Relaxed structures from a DFT study of C on O's site next to Ti on Zr's site in ZrO2 (P21/c)

They can include metastable forms and reference structures, such as a clean host or a free molecule. Learned potentials proposed many of the starting structures, and made any amorphous part.

A periodic cell (CO95TiZr47, charge +4), relaxed in r2SCAN:
144
Lattice="-4.2817 -10.4501 -5.2588 4.2817 -10.4501 5.2588 -11.1779 5.2251 5.2588" pbc="T T T"
Zr -3.331 -10.187 -3.635
O -4.955 -9.09 -2.747
O -4.469 -11.779 -2.53
O -4.484 -6.565 -2.531
O -7.749 -9.529 -1.89
O -2.668 -14.846 -1.787
O -2.626 -9.576 -1.77
O -2.633 -4.293 -1.837
Zr -6.055 -10.658 -1.539
Zr -6.089 -5.495 -1.548
Zr -3.835 -13.274 -1.098
Zr -8.979 -8.069 -1.105
Zr -3.827 -8.028 -1.088
O -2.059 -17.526 -0.898
O -7.242 -12.158 -0.806
O -2.091 -12.225 -0.839
O -12.365 -7.036 -0.838
O -7.262 -6.961 -0.799
O -2.091 -6.936 -0.789
O -0.126 -19.626 -0.102
O -5.411 -14.413 -0.099
O -0.224 -14.405 -0.115
O -10.54 -9.196 -0.106
O -5.37 -9.18 -0.117
O -0.274 -9.189 -0.099
O -10.579 -3.96 -0.101
O -5.432 -3.991 -0.125
O -0.26 -3.928 -0.124
O -4.896 -11.716 0.101
O -10.078 -6.496 0.115
O -4.917 -6.495 0.102
O -3.051 -3.449 0.743
O -3.099 -13.932 0.832
O -8.197 -8.746 0.785
O -3.042 -8.681 0.843
O -8.231 -3.504 0.802
O -13.368 -3.4 0.887
Zr -1.34 -18.093 1.086
Zr -1.384 -12.873 1.088
Zr -6.468 -12.819 1.105
Zr -11.628 -7.644 1.106
Zr -6.488 -7.623 1.099
Zr -1.351 -7.57 1.105
Zr -11.606 -2.401 1.143
Zr -6.51 -2.409 1.106
Zr -1.316 -2.405 1.137
Zr 0.766 -10.275 1.381
Zr 0.91 -15.45 1.533
Zr -9.391 -10.228 1.519
Zr -4.228 -10.225 1.508
Zr -9.409 -5.02 1.536
Zr -4.262 -4.99 1.509
Zr 0.897 -5.017 1.536
Zr -4.254 0.201 1.514
Zr -4.289 -15.441 1.564
O -2.573 -16.625 1.783
O -7.665 -11.324 1.832
O -2.464 -11.262 1.781
O -12.812 -6.091 1.807
O -2.533 -6.062 1.804
O -7.665 -0.894 1.821
O -2.52 -0.911 1.792
O -7.707 -6.151 1.861
O -0.722 -14.36 2.503
O -5.871 -14.322 2.547
O -10.982 -9.132 2.521
O -5.8 -9.104 2.515
O -10.981 -3.896 2.539
O -5.836 -3.877 2.498
O -0.694 -3.841 2.515
O -5.837 1.326 2.528
O -0.374 -9.123 2.634
O -10.502 -11.79 2.739
O -5.313 -11.785 2.729
O -0.215 -11.814 2.731
O -10.497 -6.595 2.744
O -5.338 -6.558 2.724
O -5.336 -1.342 2.741
O -5.38 -17.024 2.76
O -0.249 -6.526 2.753
O -10.496 -1.366 2.759
O -3.515 -14.811 3.427
C 2.716 -11.407 3.43
O -3.465 -9.56 3.444
O -8.613 -9.542 3.434
O -8.655 -4.334 3.443
O -3.517 -4.319 3.428
O -8.646 0.79 3.463
O -8.91 -14.996 3.601
Zr -12.097 -10.655 3.711
Zr -6.872 -10.642 3.696
Zr -12.083 -5.473 3.708
Zr -6.928 -5.432 3.717
Zr -1.821 -5.397 3.733
Zr -12.091 -0.21 3.724
Zr -6.943 -15.91 3.772
Zr -1.781 -10.684 3.754
Zr -6.898 -0.248 3.752
Zr 0.307 -13.357 4.116
Zr -4.651 -8.034 4.124
Zr -4.688 -2.795 4.148
Zr -4.702 -13.29 4.159
Zr -9.765 -13.096 4.198
Zr -9.827 -8.075 4.155
Zr -9.84 -2.836 4.162
Zr -9.781 2.28 4.152
O 2.095 -12.072 4.307
Zr 0.36 -7.886 4.27
O -8.031 -12.208 4.421
O -2.948 -12.206 4.422
O -2.944 -6.952 4.454
O -8.117 -1.779 4.475
O -8.183 -6.84 4.603
O -6.268 -9.147 5.137
O -6.249 -3.949 5.122
O -1.142 -9.169 5.176
O -10.97 -6.506 5.341
O -5.77 -6.49 5.327
O -10.954 -11.716 5.359
O -5.761 -11.7 5.367
O -0.629 -11.738 5.359
O -0.636 -6.501 5.392
O -10.935 -1.271 5.386
O -5.788 -1.278 5.381
O -10.827 3.956 5.351
O 1.292 -8.851 5.897
O -9.054 -8.728 6.06
O -3.971 -8.69 6.1
O -3.935 -3.451 6.105
O -9.088 1.712 6.085
O -9.073 -3.624 6.158
Zr -7.28 -7.721 6.298
Zr -2.25 -7.641 6.406
Zr -7.369 -2.41 6.366
Zr -5.07 -5.004 6.665
Zr -5.097 -10.272 6.785
O -8.537 -11.306 7.073
O -3.368 -6.036 7.066
O -8.56 -0.891 7.066
O -8.791 -6.302 7.437
O -6.689 -3.917 7.748
O -6.681 -9.148 7.773
O -6.111 -6.651 7.91
Ti -6.634 -5.267 9.154

A periodic cell (CO95TiZr47, charge +2), relaxed in r2SCAN:
144
Lattice="-4.2817 -10.4501 -5.2588 4.2817 -10.4501 5.2588 -11.1779 5.2251 5.2588" pbc="T T T"
Zr -3.362 -10.216 -3.72
O -4.95 -9.1 -2.758
O -4.465 -11.793 -2.519
O -4.473 -6.563 -2.511
O -2.583 -4.242 -1.862
O -2.649 -14.851 -1.784
O -7.772 -9.58 -1.846
O -2.626 -9.562 -1.818
Zr -6.051 -10.661 -1.542
Zr -6.065 -5.456 -1.537
Zr -3.821 -13.287 -1.095
Zr -8.967 -8.071 -1.113
Zr -3.815 -8.043 -1.098
O -2.043 -17.552 -0.902
O -7.237 -12.173 -0.829
O -2.09 -12.202 -0.834
O -12.408 -6.952 -0.803
O -7.251 -6.95 -0.813
O -2.093 -6.93 -0.794
O -0.185 -19.65 -0.119
O -5.397 -14.436 -0.115
O -0.229 -14.396 -0.125
O -10.549 -9.18 -0.115
O -5.383 -9.179 -0.128
O -0.242 -9.182 -0.103
O -5.397 -3.958 -0.127
O -10.554 -3.949 -0.113
O -0.255 -3.934 -0.119
O -4.916 -11.723 0.105
O -10.069 -6.495 0.114
O -4.917 -6.484 0.12
O -3.012 -3.413 0.693
O -3.092 -13.932 0.817
O -8.197 -8.739 0.774
O -3.049 -8.7 0.818
O -13.359 -3.474 0.821
O -8.205 -3.522 0.79
Zr -1.334 -18.081 1.101
Zr -6.485 -12.834 1.098
Zr -1.381 -12.849 1.086
Zr -11.635 -7.621 1.107
Zr -6.492 -7.608 1.103
Zr -1.334 -7.605 1.105
Zr -11.633 -2.385 1.117
Zr -6.496 -2.4 1.099
Zr -1.286 -2.423 1.151
Zr -4.262 -15.464 1.53
Zr 0.904 -15.456 1.517
Zr 0.85 -10.277 1.501
Zr -9.398 -10.221 1.516
Zr -4.265 -10.218 1.513
Zr -9.408 -5.006 1.531
Zr -4.235 -4.971 1.498
Zr 0.917 -5.021 1.532
Zr -4.252 0.199 1.511
O -2.495 -0.877 1.74
O -2.514 -16.551 1.776
O -7.688 -11.342 1.83
O -2.557 -11.304 1.79
O -12.835 -6.099 1.811
O -2.515 -6.071 1.795
O -7.686 -0.901 1.837
O -7.718 -6.163 1.883
O -5.835 -14.327 2.514
O -0.684 -14.346 2.497
O -10.988 -9.125 2.516
O -5.829 -9.086 2.516
O -0.532 -9.112 2.544
O -10.979 -3.887 2.523
O -5.821 -3.879 2.501
O -0.667 -3.861 2.515
O -5.832 1.331 2.516
O -5.35 -17.021 2.736
O -10.494 -11.803 2.738
O -5.351 -11.781 2.744
O -0.318 -11.813 2.696
O -5.341 -6.539 2.749
O -5.342 -1.342 2.734
O -10.512 -6.576 2.751
O -0.214 -6.568 2.756
O -10.505 -1.351 2.762
O -8.658 -14.791 3.439
O -3.499 -14.797 3.419
O -8.612 -9.498 3.4
O -3.494 -9.54 3.429
O -8.638 -4.312 3.428
O -3.469 -4.298 3.38
O -8.647 0.865 3.459
Zr -6.922 -15.896 3.739
C 2.027 -11.519 3.698
Zr -12.075 -10.678 3.723
Zr -6.918 -10.656 3.725
Zr -1.815 -10.677 3.732
O 1.707 -10.094 3.662
Zr -12.085 -5.445 3.723
Zr -6.928 -5.435 3.745
Zr -1.787 -5.445 3.727
Zr -12.085 -0.213 3.733
Zr -6.921 -0.234 3.743
Zr -4.7 -13.29 4.149
Zr 0.388 -13.281 4.079
Zr -4.681 -2.82 4.142
Zr -9.807 -13.253 4.156
Zr -9.838 -8.06 4.164
Zr -4.689 -8.039 4.151
Zr 0.438 -8.029 4.217
Zr -9.843 -2.839 4.165
Zr -9.823 2.379 4.158
O -2.979 -12.179 4.447
O -8.119 -12.144 4.466
O -2.967 -6.938 4.456
O -8.127 -1.753 4.481
O -8.211 -6.801 4.643
O -1.126 -9.196 5.144
O -6.249 -3.954 5.138
O -6.281 -9.153 5.154
O -11.012 3.957 5.333
O -10.958 -11.715 5.367
O -5.781 -11.708 5.378
O -0.638 -11.73 5.352
O -10.954 -6.487 5.382
O -5.798 -6.505 5.392
O -0.601 -6.543 5.355
O -10.93 -1.27 5.389
O -5.783 -1.272 5.369
O -9.042 -8.78 6.018
O -3.917 -3.498 6.047
O -3.936 -8.724 6.07
O 1.201 -8.695 6.078
O -9.057 -3.606 6.148
O -9.109 1.75 6.089
Zr -7.34 -7.667 6.377
Zr -2.216 -7.638 6.374
Zr -7.349 -2.404 6.368
Zr -5.108 -10.244 6.791
Zr -5.094 -4.998 6.769
O -8.559 -11.336 7.105
O -3.394 -6.111 7.081
O -8.544 -0.881 7.065
O -8.781 -6.447 7.527
O -6.674 -9.108 7.781
O -6.717 -3.907 7.766
O -6.217 -6.539 8.017
Ti -7.417 -5.35 9.06

A periodic cell (CO95TiZr47, charge -2), relaxed in r2SCAN:
144
Lattice="-4.2817 -10.4501 -5.2588 4.2817 -10.4501 5.2588 -11.1779 5.2251 5.2588" pbc="T T T"
Zr -3.376 -10.243 -3.724
O -4.956 -9.101 -2.75
O -4.489 -11.792 -2.51
O -4.473 -6.572 -2.51
O -2.626 -14.788 -1.818
O -7.813 -9.588 -1.813
O -2.632 -9.572 -1.808
O -2.638 -4.351 -1.806
Zr -6.128 -10.629 -1.534
Zr -6.073 -5.468 -1.523
Zr -3.829 -13.271 -1.104
Zr -3.821 -8.064 -1.104
Ti -9.042 -7.839 -0.923
O -2.079 -17.411 -0.828
O -7.233 -12.214 -0.816
O -2.099 -12.18 -0.801
O -7.258 -6.986 -0.831
O -2.088 -6.964 -0.815
O -12.472 -6.921 -0.81
O -0.239 -19.634 -0.122
O -5.393 -14.415 -0.12
O -0.243 -14.402 -0.118
O -10.523 -9.195 -0.123
O -5.379 -9.181 -0.117
O -0.234 -9.179 -0.113
O -5.397 -3.967 -0.115
O -0.267 -3.957 -0.115
O -10.565 -3.893 -0.122
O -4.916 -11.722 0.133
C -9.981 -6.533 0.065
O -4.919 -6.498 0.112
O -3.07 -13.938 0.814
O -8.191 -8.725 0.793
O -3.059 -8.715 0.819
O -13.379 -3.48 0.825
O -8.206 -3.485 0.802
O -3.078 -3.483 0.826
Zr -1.329 -18.068 1.097
Zr -6.48 -12.848 1.107
Zr -1.346 -12.845 1.108
Zr -11.594 -7.598 1.069
Zr -6.51 -7.621 1.089
Zr -1.33 -7.616 1.098
Zr -11.636 -2.397 1.102
Zr -6.49 -2.384 1.107
Zr -1.344 -2.385 1.113
Zr -4.253 -15.478 1.523
Zr 0.897 -15.454 1.531
Zr -9.391 -10.208 1.492
Zr -4.254 -10.232 1.525
Zr 0.9 -10.228 1.524
Zr -9.417 -5.01 1.509
Zr -4.262 -5.012 1.528
Zr 0.907 -4.991 1.519
Zr -4.258 0.27 1.585
O -2.499 -16.535 1.797
O -7.667 -11.33 1.809
O -2.522 -11.323 1.82
O -12.846 -6.109 1.838
O -7.639 -6.083 1.829
O -2.521 -6.097 1.803
O -7.687 -0.888 1.811
O -2.531 -0.871 1.805
O -5.808 -14.341 2.508
O -0.677 -14.328 2.516
O -10.961 -9.113 2.514
O -5.824 -9.108 2.509
O -0.674 -9.107 2.51
O -10.993 -3.876 2.522
O -5.825 -3.882 2.517
O -0.677 -3.88 2.514
O -5.907 1.303 2.474
O -5.3 -17.076 2.692
O -10.498 -11.801 2.741
O -0.197 -6.575 2.737
O -10.505 -1.346 2.745
O -5.347 -11.798 2.753
O -0.197 -11.793 2.754
O -10.511 -6.564 2.785
O -5.329 -6.571 2.752
O -5.35 -1.357 2.752
O -8.655 -14.796 3.448
O -3.49 -14.802 3.436
O -8.639 -9.562 3.431
O -3.5 -9.579 3.447
O 1.652 -9.581 3.443
O -3.503 -4.362 3.446
O -8.658 0.87 3.438
O -8.646 -4.352 3.485
Zr -6.858 -15.942 3.745
Zr -12.068 -10.665 3.72
Zr -6.925 -10.67 3.731
Zr -1.765 -10.669 3.746
Zr -1.771 -5.454 3.729
Zr -12.078 -5.45 3.733
Zr -6.923 -5.446 3.736
Zr -12.08 -0.219 3.731
Zr -6.886 -0.182 3.731
Zr -9.829 -13.298 4.149
Zr -4.685 -13.293 4.16
Zr 0.453 -13.28 4.167
Zr -9.842 -8.061 4.15
Zr -4.684 -8.057 4.155
Zr 0.471 -8.056 4.151
Zr -9.822 -2.83 4.155
Zr -4.688 -2.838 4.159
Zr -9.836 2.385 4.165
O -8.122 -12.169 4.449
O -2.956 -12.184 4.44
O 2.187 -12.191 4.441
O -8.111 -6.967 4.447
O -2.951 -6.971 4.434
O -8.102 -1.728 4.448
O -6.273 -9.176 5.137
O -1.101 -9.169 5.132
O -6.255 -3.958 5.15
O -10.939 -11.709 5.375
O -5.784 -11.704 5.375
O -0.638 -11.711 5.384
O -10.945 -6.495 5.39
O -5.782 -6.496 5.381
O -0.62 -6.493 5.35
O -10.936 -1.263 5.371
O -5.768 -1.276 5.376
O -10.958 3.957 5.381
O -9.095 1.705 6.043
O -9.093 -8.715 6.075
O -3.947 -8.714 6.067
O 1.227 -8.7 6.061
O -9.094 -3.475 6.09
O -3.926 -3.499 6.077
Zr -7.358 -7.619 6.361
Zr -2.188 -7.64 6.376
Zr -7.351 -2.387 6.359
Zr -5.117 -10.229 6.787
Zr -5.101 -5.012 6.809
O -8.553 -11.319 7.076
O -8.555 -6.103 7.069
O -3.389 -6.128 7.075
O -8.546 -0.876 7.075
O -6.708 -9.111 7.768
O -6.706 -3.887 7.77
O -6.238 -6.574 8.002
Zr -7.797 -5.449 8.992
